First-principles data

Q: What does DFT (PBEsol) give for the (001) surface of MoCo2B4 (Immm) (18.5 Å film)?
A: The electronic density of states near the Fermi level (within about 0.2 eV) is 0.343 states/eV per atom.